{"formula": "monoclinic ZrO2", "sg": "P21/c", "case": "Sc on Zr's site next to Sc on Zr's site, charge 0", "xc": "DFT-r2SCAN", "remark": "such values missed their lab check", "oxygen 1s initial-state core-level shift (CLS) in binding energy with respect to the pristine crystal, for the one atom with the lower value among 2 inequivalent types 3.0 Å from the center of the defect [eV]": -0.35, "initial-state ΔEB(O 1s) w.r.t. perfect crystal (one atom at r = 3.0 Å from defect center, higher-valued of 2 site types at this r) [eV]": -0.16, "initial-state chemical shift of the oxygen 1s binding energy for one atom 3.2 Å from the centre of the defect, referenced to the perfect lattice [eV]": -0.14, "initial-state chemical shift of the oxygen 1s binding energy for one atom 3.7 Å from the centre of the defect, referenced to the perfect lattice [eV]": -0.11, "initial-state chemical shift of the oxygen 1s binding energy for one atom 3.9 Å from the centre of the defect, referenced to the perfect lattice [eV]": -0.15, "initial-state chemical shift of the oxygen 1s binding energy for one atom 4.0 Å from the centre of the defect, referenced to the perfect lattice [eV]": 0.02}
{"formula": "interstitial B near the interface of amorphous Al2O3 on amorphous InGaZn4O7", "case": "1.2 Å into the amorphous InGaZn4O7 from interface 1, bonded to 3 O at charge +3, bonded to 3 O at charge +1, Fermi level at the VBM of amorphous InGaZn4O7, against α-rhombohedral B", "xc": "DFT-HSE06", "remark": "one site in one model; not converged with the cell's size; its depth differs with its charge; not checked against measurements", "defect formation energy E_f for q = +3 [eV]": -8.99, "defect formation energy E_f for q = +2 [eV]": -4.09}
{"formula": "tantalum", "sg": "Im3̄m, No. 229", "case": "freestanding [110]-oriented nanowire, 1.54 nm in diameter,, longitudinal transport at 300 K, 48 atoms per period", "xc": "RPBE on rescaled r²SCAN geometries", "remark": "not checked against measurements; functionals differ widely on its moments", "ballistic conductance [G₀]": 11.6, "ballistic conductance per unit cross-sectional area [×10¹⁵ S/m²]": 0.476, "area-normalized ballistic conductance relative to bulk": 0.282, "conductivity ratio σ/σ_bulk assuming equal, constant relaxation times": 0.0934}
{"formula": "quartz (silica)", "sg": "P3₂21, No. 154", "case": "F-on-O substitution complexed with a Sn-on-Si substitution, total magnetic moment 1 μB for q = 0 and 0 μB for q = -1, metastable configuration at q = 0", "xc": "HISS", "remark": "it has rearranged away from the named sites; one vibration describes it poorly; such values missed their lab check", "dimensionless Huang–Rhys coupling constant S for the defect relaxing in charge state 0 from its charge -1 geometry": 63, "effective vibrational quantum ħΩ at charge 0 along the generalized coordinate Q between charge states 0 and -1 [meV]": 19, "dimensionless Huang–Rhys coupling constant S for the defect relaxing in charge state -1 from its charge 0 geometry": 69, "effective vibrational quantum ħΩ at charge -1 along the generalized coordinate Q between charge states 0 and -1 [meV]": 20, "PL band width W(0 K) for electron capture by the 0 state [eV]": 0.58, "emission FWHM at 0 K for hole capture in charge state -1 [eV]": 0.55}
{"formula": "beta-gallium oxide", "sg": "C2/m, No. 12", "case": "Be-on-Ga substitution, charge 0, spin 1/2, on the Ga site with 4 O at a mean 1.84 Å, about Cs symmetry, nucleus: O with 1 Be at 1.98 Å and 2 Ga at 2.09 Å, with the most spin", "xc": "DFT-HSE06", "net p-electron spin within the atom's projector augmented-wave sphere [electrons]": 0.725}
{"formula": "the gas-phase dissociative ionization e⁻ + YCp2H → YCpH + Cp⁺ + 2 e⁻", "xc": "ωB97M-V//ωB97X-D3(BJ)", "remark": "not checked against measurements", "thermochemical threshold at 0 K [eV]": 13.02}
{"formula": "AlOs", "sg": "Pm3̄m, No. 221", "case": "free-standing (110) slab, 1.06 nm thick,, conduction along [001] at 300 K, 5 atomic planes thick", "xc": "RPBE on rescaled r²SCAN geometries", "remark": "not checked against measurements", "ballistic-limit G/W [G₀/nm]": 15.1, "ballistic conductance per unit cross-sectional area [×10¹⁵ S/m²]": 1.09, "area-normalized ballistic conductance relative to bulk": 0.888, "conductivity ratio σ/σ_bulk assuming equal, constant relaxation times": 0.658}
{"formula": "O-adsorbed Nb(110) (θ = 26.1 O/nm², initially adsorbate-free surface)", "case": "reaction H2O(g) → O(surface) + H2(g), 0.92 nm² supercell", "xc": "RPBE//r²SCAN+rVV10", "remark": "r2SCAN+rVV10 missed its lab check; a rebuilt layer, which a real surface needn't reach", "mean ΔE_rxn from zero up to this coverage [eV]": -1.42}
{"formula": "amorphous In-Ga-Zn oxide (In:Ga:Zn = 1:1:4)", "case": "In atom (bonded to 6 O; to 5 O without the defect; 3.09 Å from the defect) at an O vacancy (charge +2; the missing O was bonded to 1 Ga and 3 Zn; nearest metals Ga at 1.8 Å, Zn at 2.0 Å, Zn at 2.3 Å, Zn at 2.5 Å and Ga at 2.9 Å)", "xc": "LAK on r²SCAN geometries", "remark": "such values missed their lab check, which had only other elements; a learned potential made the glass", "C_Q (e²qQ/h) of ¹¹⁵In [MHz]": 281}
{"formula": "reaction MoCp2* → Mo(cyclo[CCHCHCHCH])(Cp)* + H* on Si-terminated Mo5Si3(110)", "xc": "RPBE//rev-vdW-DF2", "forward activation barrier from the adsorbed reactant [eV]": 0.29}
{"formula": "clean Cu(100)", "case": "reaction MoCl5 → MoCl4* + Cl* (dissociative adsorption), 1.01 nm² supercell", "xc": "r²SCAN+rVV10", "remark": "the saddle may be that of another motion", "TS bond length of the Mo–Cl bond that is cleaved [angstrom]": 3.57, "minimum possible magnitude of the imaginary frequency at the saddle point [1/cm]": 30}
{"formula": "aluminum nitride", "case": "Sc-on-Al substitution complexed with a Zr-on-Al substitution, charge 0, spin 1/2, about C1 symmetry, nucleus: N with 2 Al at 1.83 to 1.84 Å, 1 Zr at 2.04 Å and 1 Sc at 2.06 Å, 2.04 Å from the atom with the most spin", "xc": "DD-PBE0 on HSE06 geometries", "isotropic ¹⁴N hfcc [MHz]": -1.10, "¹⁴N anisotropic hyperfine constant b (A∥ = a + 2b) [MHz]": 1.96, "¹⁴N NQCC [MHz]": 0.91, "atomic spin population (Voronoi partitioning) [electrons]": 0.051}
{"formula": "CH/D0_23-ZrAl₃(110) (Al-terminated)", "xc": "rev-vdW-DF2", "nearest-neighbour C_ads–Al_surf distance [angstrom]": 1.89, "nearest-neighbour C_ads–Zr_surf distance [angstrom]": 2.65, "C–H bond length in the adsorbate [angstrom]": 1.11}
{"formula": "bare MgO(100)", "case": "C atom (bonded to 3 H and Al; one of 2 alike) of intact adsorbed AlMe2(OiPr), coverage 0.71 per nm²", "xc": "HSE06 ΔSCF on r²SCAN+rVV10 geometries", "remark": "its lab check passed, but had no case like this", "binding energy Eb of the carbon 1s level with respect to the vacuum level of the surface without adsorbates (calibrated to one measured line) [eV]": 287.96}
{"formula": "CH₃OH adsorbed on Ru(0001) already carrying 9.8 CO adsorbates per square nanometre", "case": "supercell area of 1.02 nm²", "xc": "rev-vdW-DF2", "remark": "this method missed its lab check on clean surfaces", "chemisorption or physisorption energy (negative if bound) [eV]": -1.06, "adsorption energy relative to that on the clean surface (positive = destabilized) [eV]": -0.30}
{"formula": "aluminum", "sg": "Fm3̄m, No. 225", "case": "S solute atom at an Al lattice site, coherent TB on (111),", "xc": "RPBE on rescaled r²SCAN geometries (VASP)", "remark": "not checked against measurements; a lower structure may be missing", "segregation energy at the site closest to the fault plane (negative = bound) [eV]": -0.197}
{"formula": "tantalum carbide", "sg": "Fm3̄m, No. 225", "case": "free-standing (111) slab, 0.39 nm thick,, conduction along [101̄] at 300 K, 3 layers of atoms, each face ending in tantalum", "xc": "PBEsol on rescaled r²SCAN geometries", "remark": "not checked against measurements", "width-normalized ballistic conductance at ΔEF = -0.2 eV [G₀/nm]": 6.36, "width-normalized ballistic conductance at ΔEF = -0.1 eV [G₀/nm]": 5.75, "width-normalized ballistic conductance at ΔEF = +0.1 eV [G₀/nm]": 5.32, "width-normalized ballistic conductance at ΔEF = +0.2 eV [G₀/nm]": 4.54}
{"formula": "O-site Cl in amorphous In-Zn mixed oxide ([In]:[Zn] = 1:1)", "case": "O site originally coordinated by Zn (1.95 Å) and two In (2.05 and 2.11 Å)", "xc": "DFT-HSE06", "remark": "a learned potential made the glass; not checked against measurements; one site in one model; includes a lasting rearrangement of the glass", "Fermi level, counted upwards from the conduction band minimum, at which the ion takes two electrons and parts into a neutral O vacancy and a distant ion (charge +1) [eV]": 0.80}
{"formula": "oxygen vacancy near the interface between a HfO₂/SiO₂ stack and Si₀.₇₅Ge₀.₂₅(001) strained to the silicon lattice", "case": "0.3 Å into the Si0.75Ge0.25 from interface 1, the upper (001) face of Si0.75Ge0.25 against SiO2, total charge 0, reaction: Si-Si + H2 → Si-H + H-Si", "xc": "r²SCAN+rVV10 + transition-state theory with a kT/h prefactor", "remark": "one path at one site in one model; not checked against measurements", "log10 kf (kf in s⁻¹, ZPE-corrected) at 125 °C": -16.6, "log10 kf (kf in s⁻¹, ZPE-corrected) at 400 °C": -4.3, "log10 of the ZPE-corrected reverse rate constant in s⁻¹ at 125 °C": -5.5, "log10 of the ZPE-corrected reverse rate constant in s⁻¹ at 400 °C": 2.3}
{"formula": "Ge dangling bond (backed by two O and one Ge) with added NH2 near the interface of GeO2 on Ge(001) (model 2)", "case": "a-GeO₂ side of interface 1, d = 1.2 Å", "xc": "HISS", "remark": "one site in one model; the site was built around H, so may be tight; a lower structure may be missing; its depth differs with its charge; not checked against measurements", "passivation ΔE referenced to molecular N₂ and H₂, midgap Fermi level of Ge, negative if exothermic [eV]": -2.06, "energy of passivation by NH₃ with elimination of 1/2 H₂ (EF midway between the Ge VBM and CBM, negative if exothermic) [eV]": -0.83}
{"formula": "N₂O(ads) → N₂(ads) + O(ads) on Mo(110) at a Cl precoverage of 8.9 nm⁻²", "case": "supercell area of 1.12 nm²", "xc": "harmonic transition-state theory on optB88-vdW//rev-vdW-DF2", "remark": "the same calculation in rev-vdW-DF2 missed its lab check on clean surfaces' barriers; the layer rearranges into a higher form than its reference, and a lower one may exist; an adsorbed state may be short-lived; the barrier may be far too high, as the path may not begin at the reactant's lowest pose", "log10 kf(200 °C) in s⁻¹": 8.6, "log10 kf(300 °C) in s⁻¹": 9.4, "log10 kf(400 °C) in s⁻¹": 9.9}
{"formula": "tetragonal P42/nmc phase of Hf₀.₅Zr₀.₅O₂ with selenium on 6.25% of the anion sites", "case": "zero stress, one Hf₁₆Zr₁₆O₆₀Se₄ special quasirandom structure (SQS)", "xc": "r²SCAN+rVV10", "remark": "the tetragonal cell is distorted, and is tetragonal only on average", "crystal density [g/cc]": 8.097, "effective frequency of the polar phonons [1/cm]": 209}
{"formula": "Al(Me-amd)(C2H5)2 adsorbed on Al-terminated NiAl(100)", "case": "Me-amd: N,N'-dimethylacetamidinate", "xc": "detailed balance with unit sticking on rev-vdW-DF2", "remark": "this method missed its lab check on binding energies; a bond is so stretched that an adsorbate may be little more than its pieces", "log₁₀ of the desorption rate coefficient in s⁻¹ at 200 °C": -11.4, "log₁₀ of the desorption rate coefficient in s⁻¹ at 300 °C": -5.5, "log₁₀ of the desorption rate coefficient in s⁻¹ at 400 °C": -1.3}
{"formula": "zircon-type hafnium silicate", "case": "P-on-Si substitution complexed with the Si vacancy, charge 0, spin 1/2, about C1 symmetry, nucleus: O with 1 Si at 1.63 Å and 2 Hf at 2.13 to 2.23 Å, 2.66 Å from the atom with the most spin", "xc": "PBEsol on HSE06 geometries", "remark": "the sign means little, as η is near 1", "eQV_zz/h at the ¹⁷O nucleus [MHz]": -2.30}